Q: What does PBE+D3(BJ) give for B$_2$LiNaO$_4$ [I-4, #82] (uniaxial strain ε = -3.6% along [110])?
A: The strain energy is 6.098 meV per atom and the σ (uniaxial, tension positive) is -6.773 GPa.

Q: What does PET-OMat-S (machine-learned potential) give for Mg2STe [P3m1]?
A: The E$_f$ is -1.09 eV atom⁻¹.